hydroxylated m-ZrO<sub>2</sub>(-111) at a bridging OH coverage of 4.5 nm⁻², surface Zr atom (bonded to 6 O, and to O of the adsorbate; 1.7 Å below the adsorbate-free surface's top heavy atom) beside intact adsorbed EtOH, coverage 0.75 per nm² by r2SCAN on r2SCAN+rVV10 geometries (remark: a bond of the surface opens) => ground-state Bader charge of Zr 2.65 e, Bader charge on Zr in the core-hole state, including the charge of the hole 2.70 e